o-hafnium dioxide (space group Pca2₁), pair made of H at an interstitial site and H at an interstitial site, charge +1, spin 1/2, about C1 symmetry, nucleus: O with 1 H at 1.04 Å and 3 Hf at 2.11 to 2.32 Å, 1.04 Å from the atom with the most spin; HSE06 (remark: this charge is never the stable one; the electron may be partly the host's own); ¹⁷O Fermi contact term -109 MHz; anisotropic ¹⁷O hyperfine coupling constant b (A∥ = a + 2b) -15.7 MHz; ¹⁷O quadrupolar coupling constant C_Q -5.43 MHz; η_EFG 0.27; integrated spin magnetization in the atom's Voronoi volume 0.099 electrons; net s-electron spin within the atom's projector augmented-wave sphere 0.012 electrons
corundum (aluminium oxide), W at an interstitial site, charge +1, spin 1/2, about Ci symmetry, nucleus: O with 4 Al at 1.87 to 2.20 Å and 1 W at 2.13 Å, 2.13 Å from the atom with the most spin, mean of 2 alike; r²SCAN on HSE06 geometries (remark: in a test radical the isotropic part was over 25% off the all-electron value); ¹⁷O Fermi contact term -2.24 MHz; anisotropic ¹⁷O hyperfine coupling constant b (A∥ = a + 2b) -4.13 MHz
low quartz (silicon dioxide), pair made of an O monovacancy and H at an interstitial site, charge 0, spin 1/2, about C1 symmetry, nucleus: O with 2 Si at 1.61 to 1.62 Å, 3.36 Å from the atom with the most spin; DD-PBE0 on HSE06 geometries (remark: this charge is never the stable one); ¹⁷O Fermi contact term -11.7 MHz; anisotropic ¹⁷O hyperfine coupling constant b (A∥ = a + 2b) -2.00 MHz; ¹⁷O quadrupolar coupling constant C_Q -5.49 MHz; integrated spin magnetization in the atom's Voronoi volume 0.027 electrons
wurtzite ZnO (space group P63mc), vacancy of Zn, charge -1, spin 1/2, about Cs symmetry, nucleus: O with 4 Zn at 1.96 to 1.99 Å, 3.01 Å from the atom with the most spin, mean of 2 alike; PBEsol on HSE06 geometries; ¹⁷O Fermi contact term -0.86 MHz; anisotropic ¹⁷O hyperfine coupling constant b (A∥ = a + 2b) -6.19 MHz; ¹⁷O quadrupolar coupling constant C_Q -0.52 MHz; integrated spin magnetization in the atom's Voronoi volume 0.036 electrons